DFT results

BaLu2F8 (C2/m) / an estimate of Eu²⁺'s light (r2SCAN+U ΔSCF and a learned potential's force constants, scaled to measurement) / predicted 5d → 4f emission energy Eem of Eu²⁺: 3.67 eV